Simulation summary

Compound, Space group, Case, Functional, Remark, Result
GaN, -, "cobalt on the gallium site, charge 0, spin 2, about Cs symmetry, nucleus: Ga with 4 N at 1.94 to 1.96 Å, 3.18 Å from the atom with the most spin, mean of 2 alike", HSE06, -, e²qQ/h for ⁶⁹Ga 3.13 MHz; η_EFG 0.12; atomic spin population (Voronoi partitioning) 0.006 electrons; p contribution to the site's PAW-sphere spin magnetisation 0.003 electrons; integrated d spin density inside the atomic PAW sphere 0.003 electrons
InGaZnO4, "P2/m, monoclinic", "defect pair of fluorine on the oxygen site and lithium on the zinc site, Ga and Zn ordered in rows, charge +2, spin 1, on the O site with 3 In and 1 Zn at a mean 2.12 Å, about C1 symmetry, nucleus: Ga with 5 O at 1.85 to 2.09 Å, 1.97 Å from the atom with the most spin, mean of 2 alike", r2SCAN on HSE06 geometries, -, e²qQ/h for ⁶⁹Ga 17.8 MHz; atomic spin population (Voronoi partitioning) -0.009 electrons
beta-Ga2O3, C2/m, "C on O's site next to F on O's site, charge 0, spin 1/2, on the O site with 3 Ga at a mean 1.91 Å and the O site with 3 Ga at a mean 1.87 Å, about C1 symmetry, nucleus: Ga with 1 C at 1.87 Å and 3 O at 1.87 to 1.90 Å, 1.87 Å from the atom with the most spin", PBEsol on HSE06 geometries, this charge is never the stable one, e²qQ/h for ⁶⁹Ga -40.3 MHz; atomic spin population (Voronoi partitioning) 0.016 electrons